Simulation summary

Within PBE+D3, a neutral Se vacancy (site 4 of 6) in BiSbSe2 (space group P3m1) (36-atom cell, from the pure elements) (remark: doubtful: it includes the strain energy of another functional's geometry) is found to have a formation energy E_f of 1.69 eV.
A two-dimensional crystal of Ge2Sb2Se5 (space group P-3m1) (2 layers) was studied in HSE06@PBE, where its computed min. direct gap equals 0.453 eV.
Within PBEsol, the Se_As defect in InAlPAs (space group R3m) (1 in 7) (remark: doubtful: it includes the strain energy of another functional's geometry) is found to have a ΔE_sub of 0.35 eV.
The (0001) surface of Mn3Sn (space group P63/mmc) (6.5 Å film) was studied in PBE, where its net magnetization equals 2.49 μB per atom.
As measured, TiO2 (phase not stated) has an electron affinity of 4.2 eV (approximate, solar cell photoanode). The (10-11) surface plane of TiO2 (space group P6_222) (3.9 Å film) was studied in PBEsol, where its E_vac − E_CBM equals 4.78 eV.
Within PBEsol, the (110) surface plane of Ti2CN (space group P4/mmm) (6.4 Å film) is found to have an average DOS within approximately ±0.2 eV of the Fermi level of 0.308 states/eV per atom.
Within MACE-MPA-0 (machine-learned potential), Li2Sr6SbAsO12 (space group R-3) is found to have an average volume per atom of 14.1 Å^3/atom.
Within r2SCAN+D3(BJ), the (0001) surface plane of Li3Ga2 (space group R-3m) (4.6 Å film) is found to have a surface energy σ of 0.89 J/m².
Within PET-OMAD-S (machine-learned potential), ZrScBC2 (space group Cmcm) is found to have a K_0 of 165 GPa.
Within PBE, Hf2InN3 (space group Immm) (remark: doubtful: it includes the strain energy of another functional's geometry) is found to have a HfN–InN mixing energy (Fm-3m endmembers as reference) of 196.2 meV/atom.
Within PBE, Ni substituting for Mn in MnSe (space group R-3m) (1 in 14) is found to have a cell parameter a of 3.799 Å, a cell length c of 9.282 Å, an average nearest-neighbor distance at the 6-coordinate dopant site of 2.602 Å and a ΔV/V (per-atom volumes) of -1.633 %.
The (110) surface plane of cubic ScN (7.9 Å film) was studied in PBEsol, where its work function equals 3.21 eV.
Within PBE, the V_O^0 defect (site 5 of 6) in MgZn2O3 (space group P3m1) (36-atom cell, from the pure elements) is found to have a formation energy E_f of 5.25 eV.
Within HSE06, TiBr3Cl (space group P2) is found to have a computed E_gap of 2.84 eV.
A two-dimensional crystal of MoSTe was studied in PBE, where its electron effective mass equals 0.67 m_e.
The V_Zr^0 defect in ZrTiO4 (space group I4_1/a) (24-atom cell) was studied in PBEsol, where its net spin magnetization integrated over the cell equals 4 μB and its largest local spin magnetic moment μ_spin equals 0.468 μB.
Within LDA, Sc2Ge2Se3S2 (space group P-3m1) (remark: doubtful: it includes the strain energy of another functional's geometry) is found to have a formation energy of -1.08 eV/atom.
Within HSEsol, the (11-20) surface of InAlAsSb (space group P3m1) (6.5 Å film) is found to have a VBM depth below vacuum of 5.50 eV.
Within PBE, Ti substituting for Y in YC2 (space group Immm) (under +1% of biaxial strain in the (100) plane, 1 in 8) is found to have an average DOS within approximately ±0.4 eV of the Fermi level of 0.313 states/eV per atom.
Within PBEsol, the (100) surface plane of SrCdSbF (space group P4/nmm) (8.9 Å film) is found to have a surface energy σ of 0.57 J/m².
Within PBEsol, the (10-10) surface plane of anti-NiAs-type RhB (5.8 Å film) is found to have a surface energy σ of 2.71 J/m².
Within LDA, the Pb_Ga defect in CuPt-ordered InGaP2 (space group R3m) (under +1.5% of biaxial strain in the (0001) plane ({111} on the underlying cubic axes), 25% Pb) is found to have a computed ε(lowest unoccupied) − ε(highest occupied) of 0.000 eV.
TaNbCN (space group P3m1) was studied in PBEsol (remark: without LO-TO splitting), where its maximum zone-center phonon frequency (no LO-TO splitting) equals 737 cm⁻¹.
The V_Co^0 defect in cochromite (CoCr2O4) (28-atom cell, from the pure elements) was studied in r2SCAN (remark: doubtful), where its formation energy E_f equals 3.05 eV.
The (001) surface plane of YSc4N5 (space group I4/m) (9.1 Å film) was studied in r2SCAN, where its E_vac − E_CBM equals 2.95 eV.
The V_N^0 defect (site 2 of 4) in Ge2SiN4 (space group Cc) (28-atom cell) was studied in PBEsol, where its mean outward NN displacement Δr around the defect equals -0.079 Å and its displacement d_max of the most displaced host atom equals 0.270 Å.
Fe3CoPtNi (space group P3m1) was studied in EAM (force field), where its average volume per atom equals 11.5 Å^3/atom.
Bi substituting for Sb in rhombohedral Sb (space group R-3m) (1 in 32) was studied in r2SCAN, where its average DOS within approximately ±0.4 eV of the Fermi level equals 0.176 states/eV per atom.
NbMoN2 (space group P-6m2) was studied in PBEsol, where its K_0 equals 355 GPa.
The Hf_Zr defect in ZrTiN2 (space group R-3m) (25% Hf) was studied in optB86b-vdW, where its average DOS within approximately ±0.4 eV of the Fermi level equals 0.368 states/eV per atom.
A two-dimensional crystal of Al4InGaTe3Se3 was studied in HSE06@PBE, where its VBM depth below vacuum equals 5.93 eV.
The (110) surface plane of cubic AlN (space group F-43m) (7.8 Å film) was studied in PBE, where its surface energy σ equals 2.22 J/m².